{"compound": "pristine MgO(100) surface", "system": "reaction MgCl2* + TMEDA(g) → MgCl2(TMEDA)* (TMEDA = tetramethylethylenediamine) at a top Mg atom (originally bonded to 5 O), 1.41 nm² cell", "method": "RPBE//r2SCAN+rVV10", "remark": "not checked against measurements; a state may be metastable", "ligand uptake energy (negative = exothermic) [eV]": 0.44}